{"formula": "Ba8Ga3(401)", "sg": "C2/m", "xc": "r²SCAN+rVV10", "surface energy σ [J m⁻²]": 0.50}
{"formula": "Na2Ba3Sr3Ca2B6N12(01-1)", "sg": "P-1", "xc": "DFT (r2SCAN)", "surface energy σ [J m⁻²]": 1.01}
{"formula": "La3AsSe3", "sg": "R3c", "case": "(02-21) surface", "xc": "r²SCAN+rVV10", "surface energy σ [J m⁻²]": 0.94}
{"formula": "Mo2AlB2(211)", "sg": "P4/mbm", "xc": "DFT (r2SCAN)", "surface energy σ [J m⁻²]": 2.93}